Simulation summary

Task: estimate the r²SCAN result for BaMg<sub>2</sub>N<sub>2</sub> (No. 139).
Answer: number of 5p electrons per barium atom in filled states 6.0, occupied Ba 5p band center relative to the valence band maximum -13.04 eV, number of 2p electrons per nitrogen atom in filled states 5.0 and occupied N 2p band center relative to the valence band maximum -1.40 eV

Task: estimate the r2SCAN+U result for La<sub>4</sub>CuNiO<sub>8</sub> (No. 12).
Answer: number of 3d electrons per nickel atom in filled states 8.2, occupied Ni 3d band center relative to the valence band maximum -2.94 eV, number of 2p electrons per oxygen atom in filled states 4.9 and occupied O 2p band center relative to the valence band maximum -2.81 eV

Q: What does r²SCAN give for Hf<sub>4</sub>Ga<sub>3</sub>Al (No. 25)?
A: The number of 5d electrons per hafnium atom in filled states is 3.0, the occupied Hf 5d band center relative to the Fermi level is -1.78 eV, the number of 4s electrons per gallium atom in filled states is 1.0, the occupied Ga 4s band center relative to the Fermi level is -6.94 eV, the number of 4p electrons per gallium atom in filled states is 2.5 and the occupied Ga 4p band center relative to the Fermi level is -2.75 eV.

Task: estimate the r2SCAN+rVV10 result for Tl<sub>3</sub>U<sub>3</sub>ZrS<sub>8</sub> (No. 166).
Answer: number of 4d electrons per zirconium atom in filled states 2.6, number of 3p electrons per sulfur atom in filled states 4.5 and occupied S 3p band center relative to the Fermi level -4.04 eV

Q: What does r²SCAN give for Pd<sub>5</sub>Pt<sub>5</sub>Au<sub>2</sub> (No. 2)?
A: The number of 4d electrons per palladium atom in filled states is 9.3, the occupied Pd 4d band center relative to the Fermi level is -2.58 eV, the number of 5d electrons per platinum atom in filled states is 9.0, the occupied Pt 5d band center relative to the Fermi level is -2.92 eV, the number of 5d electrons per gold atom in filled states is 9.7 and the occupied Au 5d band center relative to the Fermi level is -4.27 eV.

Q: What does r²SCAN give for MoIrGa (No. 107)?
A: The number of 4p electrons per gallium atom in filled states is 2.2 and the occupied Ga 4p band center relative to the Fermi level is -4.87 eV.

Task: estimate the r²SCAN result for LiSb<sub>3</sub>O<sub>4</sub>I<sub>2</sub> (No. 38).
Answer: number of 5s electrons per antimony atom in filled states 1.7, occupied Sb 5s band center relative to the valence band maximum -7.34 eV, number of 5p electrons per antimony atom in filled states 1.6, occupied Sb 5p band center relative to the valence band maximum -4.61 eV, number of 2p electrons per oxygen atom in filled states 5.0 and occupied O 2p band center relative to the valence band maximum -4.42 eV

Q: What does r²SCAN give for Ca<sub>3</sub>Rh<sub>3</sub>Ge<sub>8</sub> (No. 12)?
A: The number of 4d electrons per rhodium atom in filled states is 8.4, the occupied Rh 4d band center relative to the Fermi level is -3.03 eV, the number of 4s electrons per germanium atom in filled states is 1.5, the occupied Ge 4s band center relative to the Fermi level is -8.76 eV, the number of 4p electrons per germanium atom in filled states is 2.9 and the occupied Ge 4p band center relative to the Fermi level is -3.62 eV.

Q: What does r²SCAN give for BaAgAl2 (Cmcm)?
A: The number of 5p electrons per barium atom in filled states is 6.0, the occupied Ba 5p band center relative to the Fermi level is -14.01 eV, the number of 4d electrons per silver atom in filled states is 9.7, the occupied Ag 4d band center relative to the Fermi level is -5.82 eV, the number of 3p electrons per aluminum atom in filled states is 2.6 and the occupied Al 3p band center relative to the Fermi level is -2.46 eV.

Task: estimate the r²SCAN result for Y<sub>3</sub>Ag<sub>3</sub>SnS<sub>8</sub> (No. 166).
Answer: number of 4d electrons per silver atom in filled states 9.9, occupied Ag 4d band center relative to the valence band maximum -2.82 eV, number of 4d electrons per yttrium atom in filled states 1.7, number of 5s electrons per tin atom in filled states 1.2, occupied Sn 5s band center relative to the valence band maximum -8.14 eV and number of 5p electrons per tin atom in filled states 1.9

Q: What does r²SCAN give for BaRuZn<sub>3</sub> (No. 221)?
A: The number of 5p electrons per barium atom in filled states is 6.0, the occupied Ba 5p band center relative to the Fermi level is -13.84 eV, the number of 4d electrons per ruthenium atom in filled states is 8.3, the occupied Ru 4d band center relative to the Fermi level is -1.60 eV, the number of 3d electrons per zinc atom in filled states is 10 and the occupied Zn 3d band center relative to the Fermi level is -6.82 eV.

Task: estimate the r²SCAN result for La2Ag2Al3 (C2/m).
Answer: number of 3p electrons per aluminum atom in filled states 2.3 and occupied Al 3p band center relative to the Fermi level -2.42 eV

Q: What does r²SCAN give for PrNiGe<sub>3</sub> (No. 65)?
A: The number of 4p electrons per germanium atom in filled states is 2.7 and the occupied Ge 4p band center relative to the Fermi level is -3.35 eV.

Task: estimate the r²SCAN result for La<sub>3</sub>RhIrPtSn<sub>3</sub> (No. 174).
Answer: number of 5p electrons per tin atom in filled states 2.7 and occupied Sn 5p band center relative to the Fermi level -2.66 eV

Q: What does r²SCAN give for ScPd<sub>4</sub>Cu (No. 65)?
A: The number of 3d electrons per scandium atom in filled states is 1.7, the occupied Sc 3d band center relative to the Fermi level is -2.95 eV, the number of 4d electrons per palladium atom in filled states is 9.4, the occupied Pd 4d band center relative to the Fermi level is -2.83 eV, the number of 3d electrons per copper atom in filled states is 9.7 and the occupied Cu 3d band center relative to the Fermi level is -2.68 eV.

Q: What does r²SCAN give for La<sub>2</sub>Rh<sub>3</sub>In<sub>5</sub> (No. 36)?
A: The number of 5d electrons per lanthanum atom in filled states is 2.2, the occupied La 5d band center relative to the Fermi level is -2.46 eV, the number of 4f electrons per lanthanum atom in filled states is 0.2, the occupied La 4f band center relative to the Fermi level is -1.62 eV, the number of 4d electrons per rhodium atom in filled states is 8.4 and the occupied Rh 4d band center relative to the Fermi level is -2.13 eV.